Simulation summary

CdAs2 [#98] by r²SCAN -> electron-phonon coupling strength calculated with r2SCAN at a hole concentration of 0.05 per atom 0.287, logarithmic average frequency of the Eliashberg function α²F(ω) from r2SCAN with 0.05 doped holes per atom 10.3 meV, Tc (anisotropic, r2SCAN, 0.05 holes/atom) 0.0 K, r2SCAN Tc for p-type doping of 0.05 holes per atom 0.0 K
Mg2Al2S5 [P-3m1] by r²SCAN -> electron-phonon coupling strength calculated with r2SCAN at a hole concentration of 0.05 per atom 0.304, logarithmic average frequency of the Eliashberg function α²F(ω) from r2SCAN with 0.05 doped holes per atom 17.6 meV, Tc (anisotropic, r2SCAN, 0.05 holes/atom) 0.1 K, r2SCAN Tc for p-type doping of 0.05 holes per atom 0.0 K
Be2Si2AsP3 [#5] by r²SCAN -> electron-phonon coupling strength calculated with r2SCAN at a hole concentration of 0.05 per atom 0.322, logarithmic average frequency of the Eliashberg function α²F(ω) from r2SCAN with 0.05 doped holes per atom 35.3 meV, Tc (anisotropic, r2SCAN, 0.05 holes/atom) 0.3 K, r2SCAN Tc for p-type doping of 0.05 holes per atom 0.3 K
rock-salt PbSe by r²SCAN -> electron-phonon coupling strength calculated with r2SCAN at a hole concentration of 0.05 per atom 0.42, logarithmic average frequency of the Eliashberg function α²F(ω) from r2SCAN with 0.05 doped holes per atom 8.7 meV, Tc (anisotropic, r2SCAN, 0.05 holes/atom) 0.6 K, r2SCAN Tc for p-type doping of 0.05 holes per atom 0.5 K
Tb(SH)S [#11] by r²SCAN -> electron-phonon coupling strength calculated with r2SCAN at a hole concentration of 0.05 per atom 0.31, logarithmic average frequency of the Eliashberg function α²F(ω) from r2SCAN with 0.05 doped holes per atom 13.9 meV, Tc (anisotropic, r2SCAN, 0.05 holes/atom) 0.1 K, r2SCAN Tc for p-type doping of 0.05 holes per atom 0.0 K
Ge8Te7Se [#160] by r²SCAN -> electron-phonon coupling strength calculated with r2SCAN at a hole concentration of 0.05 per atom 0.332, logarithmic average frequency of the Eliashberg function α²F(ω) from r2SCAN with 0.05 doped holes per atom 8.7 meV, Tc (anisotropic, r2SCAN, 0.05 holes/atom) 0.1 K, r2SCAN Tc for p-type doping of 0.05 holes per atom 0.1 K
ScInTe3 [#36] by r²SCAN -> electron-phonon coupling strength calculated with r2SCAN at a hole concentration of 0.05 per atom 0.207, logarithmic average frequency of the Eliashberg function α²F(ω) from r2SCAN with 0.05 doped holes per atom 7.2 meV, Tc (anisotropic, r2SCAN, 0.05 holes/atom) 0.0 K, r2SCAN Tc for p-type doping of 0.05 holes per atom 0.0 K
CdIn4P4Se [#160] by r²SCAN -> electron-phonon coupling strength calculated with r2SCAN at a hole concentration of 0.05 per atom 0.199, logarithmic average frequency of the Eliashberg function α²F(ω) from r2SCAN with 0.05 doped holes per atom 13.9 meV, Tc (anisotropic, r2SCAN, 0.05 holes/atom) 0.0 K, r2SCAN Tc for p-type doping of 0.05 holes per atom 0.0 K
chalcopyrite ZnSiAs2 [I-42d] by r²SCAN -> electron-phonon coupling strength calculated with r2SCAN at a hole concentration of 0.05 per atom 0.285, logarithmic average frequency of the Eliashberg function α²F(ω) from r2SCAN with 0.05 doped holes per atom 17.9 meV, Tc (anisotropic, r2SCAN, 0.05 holes/atom) 0.0 K, r2SCAN Tc for p-type doping of 0.05 holes per atom 0.0 K
MgCd4Te5 [#119] by r²SCAN -> electron-phonon coupling strength calculated with r2SCAN at a hole concentration of 0.05 per atom 0.178, logarithmic average frequency of the Eliashberg function α²F(ω) from r2SCAN with 0.05 doped holes per atom 6.5 meV, Tc (anisotropic, r2SCAN, 0.05 holes/atom) 0.0 K, r2SCAN Tc for p-type doping of 0.05 holes per atom 0.0 K
Ca3Al2As4 [#15] by r²SCAN -> electron-phonon coupling strength calculated with r2SCAN at a hole concentration of 0.05 per atom 0.246, logarithmic average frequency of the Eliashberg function α²F(ω) from r2SCAN with 0.05 doped holes per atom 15.1 meV, Tc (anisotropic, r2SCAN, 0.05 holes/atom) 0.0 K, r2SCAN Tc for p-type doping of 0.05 holes per atom 0.0 K
zinc-blende ZnPo by r²SCAN -> electron-phonon coupling strength calculated with r2SCAN at a hole concentration of 0.05 per atom 0.208, logarithmic average frequency of the Eliashberg function α²F(ω) from r2SCAN with 0.05 doped holes per atom 8.1 meV, Tc (anisotropic, r2SCAN, 0.05 holes/atom) 0.0 K, r2SCAN Tc for p-type doping of 0.05 holes per atom 0.0 K
CdBe4Te5 [I-4m2] by r²SCAN -> electron-phonon coupling strength calculated with r2SCAN at a hole concentration of 0.05 per atom 0.184, logarithmic average frequency of the Eliashberg function α²F(ω) from r2SCAN with 0.05 doped holes per atom 13.6 meV, Tc (anisotropic, r2SCAN, 0.05 holes/atom) 0.0 K, r2SCAN Tc for p-type doping of 0.05 holes per atom 0.0 K
Ca3Nd2Ge4 [#14] by r²SCAN -> electron-phonon coupling strength calculated with r2SCAN at a hole concentration of 0.05 per atom 0.346, logarithmic average frequency of the Eliashberg function α²F(ω) from r2SCAN with 0.05 doped holes per atom 13.0 meV, Tc (anisotropic, r2SCAN, 0.05 holes/atom) 0.2 K, r2SCAN Tc for p-type doping of 0.05 holes per atom 0.2 K
cinnabar (HgS) [#154] by r²SCAN -> electron-phonon coupling strength calculated with r2SCAN at a hole concentration of 0.05 per atom 0.185, logarithmic average frequency of the Eliashberg function α²F(ω) from r2SCAN with 0.05 doped holes per atom 7.7 meV, Tc (anisotropic, r2SCAN, 0.05 holes/atom) 0.0 K, r2SCAN Tc for p-type doping of 0.05 holes per atom 0.0 K
Ag2HgSiTe4 [#121] by r²SCAN -> electron-phonon coupling strength calculated with r2SCAN at a hole concentration of 0.05 per atom 0.307, logarithmic average frequency of the Eliashberg function α²F(ω) from r2SCAN with 0.05 doped holes per atom 6.3 meV, Tc (anisotropic, r2SCAN, 0.05 holes/atom) 0.0 K, r2SCAN Tc for p-type doping of 0.05 holes per atom 0.0 K
Hg2SnSiP4 [#82] by r²SCAN -> electron-phonon coupling strength calculated with r2SCAN at a hole concentration of 0.05 per atom 0.345, logarithmic average frequency of the Eliashberg function α²F(ω) from r2SCAN with 0.05 doped holes per atom 14.4 meV, Tc (anisotropic, r2SCAN, 0.05 holes/atom) 0.2 K, r2SCAN Tc for p-type doping of 0.05 holes per atom 0.2 K
zinc-blende BePo by r²SCAN -> electron-phonon coupling strength calculated with r2SCAN at a hole concentration of 0.05 per atom 0.284, logarithmic average frequency of the Eliashberg function α²F(ω) from r2SCAN with 0.05 doped holes per atom 22.1 meV, Tc (anisotropic, r2SCAN, 0.05 holes/atom) 0.0 K, r2SCAN Tc for p-type doping of 0.05 holes per atom 0.0 K
In3AsP2 [#9] by r²SCAN -> electron-phonon coupling strength calculated with r2SCAN at a hole concentration of 0.05 per atom 0.194, logarithmic average frequency of the Eliashberg function α²F(ω) from r2SCAN with 0.05 doped holes per atom 13.8 meV, Tc (anisotropic, r2SCAN, 0.05 holes/atom) 0.0 K, r2SCAN Tc for p-type doping of 0.05 holes per atom 0.0 K
RbSbS3 [P21] by r²SCAN -> electron-phonon coupling strength calculated with r2SCAN at a hole concentration of 0.05 per atom 0.437, logarithmic average frequency of the Eliashberg function α²F(ω) from r2SCAN with 0.05 doped holes per atom 8.5 meV, Tc (anisotropic, r2SCAN, 0.05 holes/atom) 0.6 K, r2SCAN Tc for p-type doping of 0.05 holes per atom 0.5 K
CdZn4Se5 [#119] by r²SCAN -> electron-phonon coupling strength calculated with r2SCAN at a hole concentration of 0.05 per atom 0.123, logarithmic average frequency of the Eliashberg function α²F(ω) from r2SCAN with 0.05 doped holes per atom 11.4 meV, Tc (anisotropic, r2SCAN, 0.05 holes/atom) 0.0 K, r2SCAN Tc for p-type doping of 0.05 holes per atom 0.0 K
Cu4HfTe4 [I-42m] by r²SCAN -> electron-phonon coupling strength calculated with r2SCAN at a hole concentration of 0.05 per atom 0.251, logarithmic average frequency of the Eliashberg function α²F(ω) from r2SCAN with 0.05 doped holes per atom 11.1 meV, Tc (anisotropic, r2SCAN, 0.05 holes/atom) 0.0 K, r2SCAN Tc for p-type doping of 0.05 holes per atom 0.0 K